Calculated properties

Compound & System & Functional & Remark & s-like net spin within the atom's PAW radius [electrons] & p-projected spin density integrated over the atomic PAW sphere [electrons] & d-projected spin population within the atomic PAW sphere [electrons] \\
\hline
low-density a-InGaZnO$_{4}$ model with ρ = 5.24 g·cm⁻³ & In atom (neighbours O at 2.08, 2.12, 2.16, 2.16 and 2.22 Å; nearest metal Ga at 2.89 Å; 4.59 Å from the defect) at an O vacancy (charge +1; the missing O was bonded to 1 In and 2 Zn; nearest metals Zn at 2.0 Å, In at 2.2 Å, Zn at 2.9 Å, Ga at 3.1 Å and Ga at 3.3 Å) & r²SCAN & a learned potential made the glass; it may ionize in a larger cell; this form is never the stable one in HSE06 & 0.017 & 0.004 & 0.000 \\